Simulation summary

When TaGaSeCl$_{4}$ [C2, no. 5] is calculated with r²SCAN (remark: without LO-TO splitting), the highest Γ-point phonon frequency is 356 cm-1.
We ran PET-OMat-S (machine-learned potential) on AgPt2Zn [I-4m2] (remark: without LO-TO splitting) and found that its highest Γ-point phonon frequency is 178 cm-1.
We ran PBEsol on rock-salt CrC (remark: without LO-TO splitting) and found that its highest Γ-point phonon frequency is 486 cm-1.
When Rh2ZnAl [Fm-3m] (-1% uniaxial strain along [001]) is calculated with HSE06 (remark: without LO-TO splitting), the highest Γ-point phonon frequency is 305 cm-1.
We ran SevenNet-0 (machine-learned potential) on K3O4F [I4/mmm] (remark: without LO-TO splitting) and found that its highest Γ-point phonon frequency is 1199 cm-1.
When FrLuO$_{2}$ [P6$_{3}$/mmc, no. 194] is calculated with PBEsol (remark: without LO-TO splitting), the highest Γ-point phonon frequency is 464 cm-1.
When PdPtAgGa [I4/mmm, no. 139] ((001) in-plane biaxial strain of -1%) is calculated with MACE-MPA-0 (machine-learned potential) (remark: without LO-TO splitting), the highest Γ-point phonon frequency is 193 cm-1.
When Y$_{4}$Se$_{3}$SCl$_{4}$ [Fmm2, no. 42] (+0.75% shear, axes [100] and [001]) is calculated with PET-MAD-S 1.6+D3(BJ) (machine-learned potential) (remark: without LO-TO splitting), the highest Γ-point phonon frequency is 276 cm-1.
When K$_{3}$RbBeAs$_{2}$ [R3m, no. 160] is calculated with r²SCAN+D3(BJ)-ATM (remark: without LO-TO splitting), the highest Γ-point phonon frequency is 795 cm-1.
When InGa3N3As [P3m1] is calculated with SevenNet-l3i5 (machine-learned potential) (remark: without LO-TO splitting), the highest Γ-point phonon frequency is 519 cm-1.
We ran HSE06 on CsRb2ReO4 [I-4] (remark: without LO-TO splitting) and found that its highest Γ-point phonon frequency is 875 cm-1.
We ran EAM (force field) on TiCu$_{2}$ [P6/mmm, no. 191] (remark: without LO-TO splitting) and found that its highest Γ-point phonon frequency is 238 cm-1.
We ran PBEsol on ordered Mg$_{0.5}$Zn$_{0.5}$S [I$\bar{4}$2d, no. 122] (remark: without LO-TO splitting) and found that its highest Γ-point phonon frequency is 352 cm-1.
When Zr$_{2}$AgGa [Fm$\bar{3}$m, no. 225] is calculated with PBEsol (remark: without LO-TO splitting), the highest Γ-point phonon frequency is 190 cm-1.
We ran r²SCAN on ordered Mg$_{0.25}$Zn$_{0.75}$S$_{0.75}$Se$_{0.25}$ [Amm2, no. 38] ((001) in-plane biaxial strain of -2%) (remark: without LO-TO splitting) and found that its highest Γ-point phonon frequency is 363 cm-1.
We ran PBEsol on AgCd$_{2}$AlTe$_{4}$ [I$\bar{4}$2m, no. 121] (remark: without LO-TO splitting) and found that its highest Γ-point phonon frequency is 297 cm-1.